Q: What does HSE06 on r²SCAN geometries give for Se on Si's site at the Lomer edge dislocation in Si (space group Fd-3m, #227) (Burgers vector 1/2⟨110⟩, line along ⟨110⟩, glide plane (001), core structure: 5/7 ring, one defect per 15.4 Å of line) (remark: not checked against measurements; the crystal between the cell's cores is strongly sheared)?
A: The thermodynamically stable defect charge state at the core, midgap Fermi level is 1 e, the stable q (bulk site, E$_{F}$ − E$_{V}$ = E$_{g}$/2) is 1 e, the charge transition level ε(+2/+1) at the dislocation core, relative to the bulk VBM is 0.30 eV, the charge transition level ε(+1/0) at the dislocation core, relative to the bulk VBM is 0.65 eV, the (+2/+1) transition level above the bulk valence band maximum for the defect in bulk material is 0.56 eV and the (+1/0) transition level above the bulk valence band maximum for the defect in bulk material is 0.92 eV.

Task: estimate the HSE06 on r²SCAN geometries result for Ni on In's site at the perfect screw dislocation in InP (space group F-43m, #216) (Burgers vector 1/2⟨110⟩, line along ⟨110⟩, core structure: glide set, reconstructed with a double period, one defect per 16.7 Å of line) (remark: not checked against measurements).
Answer: thermodynamically stable defect charge state at the core, midgap Fermi level 0.00 e, stable q (bulk site, E$_{F}$ − E$_{V}$ = E$_{g}$/2) -1 e, charge transition level ε(+1/0) at the dislocation core, relative to the bulk VBM 0.63 eV and (0/-1) transition level above the bulk valence band maximum for the defect in bulk material 0.23 eV